When delta2-MoN (+2.25% biaxial strain in the (10-10) plane, other dimensions held) is calculated with SevenNet-l3i5 (machine-learned potential), the strain energy is 26.41 meV per atom and the direction-averaged in-plane stress σ_ip (positive for tension) is 17.35 GPa.

When indium gallium aluminum arsenide (InGa2Al3As6) (space group Cm, no. 8) (-1.5% biaxial strain in the (001) plane) is calculated with DFT (PBEsol), the volume per atom is 23.3 Å³/atom.

We ran DFT (PBEsol) on GeSi (space group I-4m2, no. 119) and found that its volume per atom is 16.6 Å³/atom.

We ran DFT (PBEsol) on BrCsI2Sn perovskite (space group P4/mmm, no. 123) (+0.75% uniaxial strain along [100]) and found that its strain energy is 0.302 meV per atom and its uniaxial stress σ (positive in tension) is 0.328 GPa.

We ran DFT-LDA on Ge3O8Si (space group C2, no. 5) and found that its directional harmonic mean hole mass ⟨1/m_h*⟩⁻¹ is 2.861 mₑ.

When GeSeSnTe (space group Pmn21, no. 31) (+1.5% biaxial strain in the (010) plane) is calculated with PBE0, the calculated band-gap energy is 1.46 eV.

When MoSe6Te2W3 (space group P3m1, no. 156) (+1.5% biaxial strain in the (0001) plane) is calculated with PBE+D3(BJ), the directional harmonic mean hole mass ⟨1/m_h*⟩⁻¹ is 0.840 mₑ, the strain energy is 5.817 meV per atom and the direction-averaged in-plane stress σ_ip (positive for tension) is 2.983 GPa.

When nickel gallium antimonide (Ni2GaSb) (space group Pmn21, no. 31) (-1.2% uniaxial strain along [001]) is calculated with MACE-MPA-0 (machine-learned potential), the volume per atom is 15.5 Å³/atom.

We ran HSE06@PBE on HInO (space group Fddd, no. 70) and found that its calculated lowest direct bandgap is 3.362 eV.

We ran rev-vdW-DF2 on VMoO5 (space group P4/n) (-2.4% biaxial strain in the (001) plane) and found that its magnetic moment per atom is 0.13 μ_B/atom.

When lanthanum carbide (La2C3) (space group I-43d, no. 220) (-1.5% uniaxial strain along [111], other dimensions held) is calculated with DFT (PBE), the smallest first-neighbour distance of carbon is 1.331 Å and the maximum distance from C to its first-shell neighbors is 1.331 Å.

We ran DFT (PBEsol) on tungsten molybdenum oxide (W2MoO9) (space group P-3m1, no. 164) (+2.4% biaxial strain in the (11-20) plane, other dimensions held) (remark: doubtful) and found that its electron band mass is 0.22 mₑ.